First-principles data

r²SCAN run on (001) tetragonal Se4TeZn5 surface (space group I-4m2, No. 119), half a plane of Zn termination above Se, Zn, Se, Zn and Te finished: γ_surf = 0.57 J m⁻²
r²SCAN run on (10-10) hexagonal CuGeTm surface (space group P6_3/mmc, No. 194), CuGe termination above 2 Tm finished: γ_surf = 1.98 J m⁻²
r²SCAN run on (110) cubic Ru2YZn20 surface (space group Fd-3m, No. 227), half a plane of RuZn termination above 2 Zn finished: γ_surf = 1.52 J m⁻²
r²SCAN run on K3Zr(SO4)F5·H2O (space group P21/c), (021) surface, ending in H (out of K2FH) over O (out of OF), K, H, F (out of OF), OF, KOF, OF, K2F (out of K2FH) and S finished: γ_surf = 0.24 J m⁻²
r²SCAN run on KNbS2 (space group P63/mmc), (0001) surface, ending in half a plane of K over S finished: γ_surf = 0.56 J m⁻²
r²SCAN run on (100) orthorhombic BiMoO4 surface (space group Cmcm, No. 63), BiMoO4 termination above BiMoO4 finished: γ_surf = 0.85 J m⁻²
r²SCAN run on Sr3Ir2C (space group C2/c), (131) surface, ending in Sr (out of Sr3Ir2C) over Sr2Ir2C (out of Sr3Ir2C) and Sr3Ir2C finished: γ_surf = 0.76 J m⁻²
r²SCAN run on (001) orthorhombic B2NbNi surface (space group Pnma, No. 62), B termination above Nb finished: γ_surf = 2.87 J m⁻²
r²SCAN run on (010) wolframite-type magnesium molybdate surface, 2 O termination above Mg finished: γ_surf = 0.59 J m⁻²
r2SCAN+rVV10 run on Cs3In2Br9 (space group P63/mmc), (0001) surface, ending in Cs over 3 Br finished: γ_surf = 0.15 J m⁻²
r2SCAN+rVV10 run on (001) monoclinic La4PSTe2 surface (space group P2/m, No. 10), half a plane of Te termination above 2 La finished: γ_surf = 1.16 J m⁻²
r²SCAN run on (110) tetragonal Ag2O12SrV4 surface (space group P4/nbm, No. 125), half a plane of SrAg termination above 2 O finished: γ_surf = 0.71 J m⁻²
r²SCAN run on (010) orthorhombic AlMo2W surface (space group Ama2, No. 40), half a plane of Al termination above WMo finished: γ_surf = 3.07 J m⁻²
r²SCAN run on chalcopyrite BeSiAs2 (space group I-42d), (001) surface, ending in half a plane of As over BeSi finished: γ_surf = 1.29 J m⁻²
r²SCAN run on Rh2FeSb (space group I4/mmm), (112) surface, ending in Rh2FeSb over Rh2FeSb finished: γ_surf = 1.10 J m⁻²
r2SCAN+rVV10 run on (010) triclinic C8H9CoNO6 surface (space group P-1, No. 2), H termination above H, O and H finished: γ_surf = 0.24 J m⁻²
r²SCAN run on (001) monoclinic N2SrV surface (space group P2_1/c, No. 14), Sr termination above N finished: γ_surf = 1.30 J m⁻²
r²SCAN run on Sm5Ir2 (space group C2/c), (001) surface, ending in half a plane of Sm over Sm and SmIr finished: γ_surf = 1.19 J m⁻²
r²SCAN run on (010) orthorhombic CoMn5 surface (space group Cmmm, No. 65), 2 Mn termination above MnCo finished: γ_surf = 1.63 J m⁻²
r²SCAN run on (0001) trigonal As2CaO6 surface (space group P-31m, No. 162), half a plane of Ca termination above 3 O finished: γ_surf = 1.20 J m⁻²
r²SCAN run on (110) cubic CRu3Sc surface (space group Pm-3m, No. 221), half a plane of Ru termination above ScRuC finished: γ_surf = 2.67 J m⁻²
r²SCAN run on (100) tetragonal AlIn3Sc4 surface (space group P4/mmm, No. 123), half a plane of Sc termination above In3Al finished: γ_surf = 1.45 J m⁻²
r2SCAN+rVV10 run on CuN3 (space group I41/amd), (110) surface, ending in N over CuN finished: γ_surf = 0.21 J m⁻²
r²SCAN run on BaZn2 (space group C2/c), (20-1) surface, ending in Zn over Ba finished: γ_surf = 0.64 J m⁻²